formula  system  functional  remark  result
amorphous oxide with a metal composition of In:Ga:Zn = 1:2:1  O atom (bonded to 2 In, 1 Ga and 1 Zn; to 2 In and 1 Ga without the defect; 2.44 Å from the defect) at an O vacancy holding one H (charge -1; as H on metal; the missing O was bonded to 1 In and 2 Ga; nearest metals In at 1.6 Å, Ga at 1.7 Å, Ga at 2.0 Å, Zn at 3.4 Å and In at 3.8 Å)  LAK on r2SCAN geometries  such values missed their lab check; a learned potential made the glass; metals trap two of the electrons, and in HSE06 such forms are almost never as stable as charge +1  quadrupole coupling C_Q of ¹⁷O 4.08 MHz
diamond-cubic germanium  interstitial chlorine atom (Cl_{i}), at the energy minimum of the migration path  GGA-PBEsol  a rival form or path lies close; the same calculation in r2SCAN missed its lab check  relaxation volume (charge +1, Fermi level at the valence band top) 26.7 Å³; relaxation volume (charge +1, Fermi level at the conduction band bottom) 33.8 Å³
the reaction Ti(CH3)Cl3* + SiI3* → Ti(CH3)Cl2* + SiClI3* on Si-terminated C54-TiSi2(111)  -  rev-vdW-DF2  close to its periodic image, so may depend on the cell's size; further bonds break past the saddle  Ti-Cl distance in the transition state (breaking bond) 2.81 Å; Cl-Si distance in the transition state (forming bond) 2.49 Å; magnitude of the transition state's imaginary frequency (rigid slab) 68 cm-1; net Bader charge on the adsorbate in the transition state -0.63 e; zero-point correction to the forward barrier -0.05 eV
α-aluminum oxide  bromine substitutional on oxygen (Br_{O}), +1 charge state, 1 × 10²⁰ defects per cm³, excluding scattering by free carriers, isotropic average  HSE06 (partly with r2SCAN force constants) + T-matrix and Boltzmann transport  the same calculation in r2SCAN missed its lab check on dopants that give free carriers; the defect's scattering is probably a little low  lattice thermal conductivity at 200 K 44.2 W/(m K); lattice thermal conductivity at 400 K 20.5 W/(m K); lattice thermal conductivity at 600 K 14.1 W/(m K)
amorphous In2O3 (a-In2O3)  In atom (bonded to 5 O; 2.94 Å from the defect) at interstitial H (charge +1; as a hydroxyl; nearest metals In at 2.6 Å, In at 2.7 Å, In at 2.8 Å, In at 2.9 Å and In at 3.1 Å)  HSE06 on r2SCAN geometries  such values missed their lab check, which had only other elements; a learned potential made the glass  quadrupole coupling C_Q of ¹¹⁵In 279 MHz
oxidative addition reaction IrCl3 + NH3 → IrH(NH2)Cl3 in the gas phase  -  PBE0-D3(BJ)//ωB97X-D3(BJ)  the same calculation in ωB97M-V missed its lab check on activation energies; strong spin-orbit coupling is left out  activation enthalpy at 298 K (from separated reactants, triplet path) -21.5 kJ/mol
pristine ruthenium (0001) substrate  C atom (in C8H20N2Si; bonded to N and 3 C; C-N 1.48 Å, C-C 1.53 Å) of reacted SiH2(NHtBu)2 (split into C8H21N2Si (on Ru) and H (on Ru)), adsorbate coverage of 0.63 per nm²  r2SCAN ΔSCF on r2SCAN+rVV10 geometries  not checked against measurements; other products may be lower; a charge-transfer final state, so the main line may lie higher  core-level C 1s binding-energy shift (relative to C bonded to N and 3 C in gaseous SiH2(NHtBu)2, after adding the adsorbate-free surface's work function) -0.33 eV; final-state (screening) part of the C 1s shift (relative to C bonded to N and 3 C in gaseous SiH2(NHtBu)2, after adding the adsorbate-free surface's work function) -1.53 eV
bare Mo(110) vs. β-Si3N4(0001) (6.0 nm⁻² OH, 6.0 nm⁻² NH)  initial uptake of MoCl5 with no inhibitor, partial pressure of the precursor: 10 Pa  transition-state theory on optB88-vdW//r2SCAN+rVV10 (no better than guessing on published processes)  r2SCAN+rVV10 missed its lab check on sticking probabilities; first steps on ideal surfaces, not a film's selectivity; the limits are for a further step that takes 1 s or no time; the slab has a lower form; this approach missed its lab check on selectivity; uptake on Mo(110) may be too high; uptake on hydroxylated Si3N4 may be too high  lower limit of log10 of the uptake rate on Mo(110) over that on hydroxylated Si3N4 (250 °C) 0.0; upper limit of log10 of the uptake rate on Mo(110) over that on hydroxylated Si3N4 (250 °C) 4.1